DFT results

formula & symmetry & case & functional & separation of the neighboring silicon atoms pulled apart most under tensile loading to 0% strain [Å] & separation of the neighboring silicon atoms pulled apart most under tensile loading to 1% strain [Å] & separation of the neighboring silicon atoms pulled apart most under tensile loading to 2.5% strain [Å] & separation of the neighboring silicon atoms pulled apart most under tensile loading to 5% strain [Å] & separation of the neighboring silicon atoms pulled apart most under tensile loading to 7.5% strain [Å] & separation of the neighboring silicon atoms pulled apart most under tensile loading to 10% strain [Å] \\
\hline
Si & P63/mmc & hexagonal-diamond structure, in tension along [10-10], other stresses relaxed & DFT (r2SCAN) & 2.351 & 2.363 & 2.382 & 2.417 & 2.456 & 2.498 \\